r2SCAN run on Fe₆In₂N (iron indium nitride) in No. 225 finished: net magnetization = 1.71 μB/atom
PBEsol run on CaSnF₆ (calcium tin fluoride) in No. 225 finished: calculated E_gap = 5.56 eV
HSE06 run on Cs-Rb-Ag-Bi compound CsRbAgBi in No. 11 finished: formation enthalpy = -0.39 eV/atom
OFR2 run on Co-Ag compound Co₅Ag₃ in No. 25 finished: DOS near E_F (about ±0.2 eV) = 0.875 states/eV per atom, spin polarization near E_F = -65.85 %, largest single-site spin moment (m_max) = 1.884 μB